Computed values

rev-vdW-DF2 predicts that the reaction ScBr* → Sc* + Br* on Al/Sc-terminated Al3Sc(111) precovered with 12.1 N per nm² (simulation cell of 1.16 nm² in the surface plane) (remark: the layer has a lower arrangement that the search missed; the barrier may be too high, as the path starts above the reactants' lowest state; the saddle has no imaginary mode on a rigid slab; the surface itself rearranges; the layer rearranges into a higher form than its reference, and a lower one may exist; may include a further rebuilding of the surface) has a Sc-Br distance in the transition state (breaking bond) of 4.22 Å and a zero-point correction to the forward barrier of -0.01 eV.